Simulation summary

Calculations on WHf3O8 (Immm) with DFT-PBEsol yield an electronic density of states near the Fermi level (within about 0.4 eV) of 0.490 states/eV per atom, a Voigt–Reuss–Hill shear modulus of 83.10 GPa, a VRH-averaged elastic modulus E of 223.0 GPa, a Hill-averaged Poisson ratio of 0.342, an aggregate compressional wave velocity V_P of 5.988 km s⁻¹ and a polycrystalline transverse sound velocity of 2.937 km s⁻¹.
Calculations on AlBa3O (Pm-3m) with PBEsol+D3(BJ) yield an E_form of -1.19 eV atom⁻¹.